Simulation summary

Q: What does BLYP give for fcc calcium metal?
A: The total magnetic moment per atom is 0.00 μB per atom.

Q: What does hybrid DFT (HSE06) give for orthorhombic silicon(IV) sulfide?
A: The calculated smallest direct band-gap energy E_g,dir is 4.69 eV.